compound	space group	system	theory	remark	result
Sc2Sn3Bi	I41/amd	Ge substituting for Sn (next to 2 Bi, 6 Sc and 4 Sn), 1 in 12	HSE06 hybrid DFT	-	average DOS within approximately ±0.4 eV of the Fermi level 0.376 states/eV per atom
Pt₃Ge₂ (platinum germanide)	Cmcm	scandium-for-germanium substitution (ScGe) (7-fold site), 1 in 12	optPBE-vdW	-	average DOS within approximately ±0.4 eV of the Fermi level 0.396 states/eV per atom
Ta₂Pt₉In intermetallic	P4/mmm	-	HSE06 hybrid DFT	-	average DOS within approximately ±0.4 eV of the Fermi level 0.495 states/eV per atom
Fe₂CoGe (iron cobalt germanide)	F-43m	scandium-for-iron substitution (ScFe) (next to 4 Fe and 4 Ge), 1 in 16	DFT (PBEsol)	-	average DOS within approximately ±0.4 eV of the Fermi level 0.670 states/eV per atom; spin polarization around the Fermi energy -21.69 %; net μ_spin per cell 39.82 Bohr magnetons; maximum spin magnetic moment on a single atom 2.675 Bohr magnetons
Sc₃CoIn₂ intermetallic	P4/mmm	neutral cobalt self-interstitial (Coᵢ), 24-atom cell	HSE06 hybrid DFT	-	average DOS within approximately ±0.4 eV of the Fermi level 0.297 states/eV per atom; spin polarization around the Fermi energy 14.91 %; net μ_spin per cell 4.057 Bohr magnetons; maximum spin magnetic moment on a single atom 1.783 Bohr magnetons
BaSr₂Mg intermetallic	P4mm	-	DFT (PBEsol)	-	average DOS within approximately ±0.4 eV of the Fermi level 1.204 states/eV per atom
Sn₂Si₄CGe₅	R3	-	r2SCAN meta-GGA	-	average DOS within approximately ±0.4 eV of the Fermi level 0.099 states/eV per atom
Y4RuIr	C2/c	neutral Ru vacancy, 24-atom cell	r2SCAN meta-GGA	-	average DOS within approximately ±0.4 eV of the Fermi level 0.856 states/eV per atom
Ti₃Hf₂CN₄	I4mm	-	DFT (PBEsol)	-	average DOS within approximately ±0.4 eV of the Fermi level 0.359 states/eV per atom
BaRh₂B₂ (barium rhodium boride)	I4/mmm	neutral interstitial hydrogen (Hᵢ), 25-atom cell	HSE06 hybrid DFT	-	average DOS within approximately ±0.4 eV of the Fermi level 0.225 states/eV per atom
Hf4ZrSe8Te2	P3m1	neutral Se vacancy (site 5 of 8), 45-atom cell	r2SCAN+D3(BJ)-ATM	-	average DOS within approximately ±0.4 eV of the Fermi level 0.271 states/eV per atom
In₅Se₈ (indium selenide)	I-4m2	lead-for-indium substitution (PbIn) (6-fold site), 1 in 10	optB88-vdW	doubtful: the average over energy may be far from the value at the Fermi level itself, and can even change the other way	average DOS within approximately ±0.4 eV of the Fermi level 0.628 states/eV per atom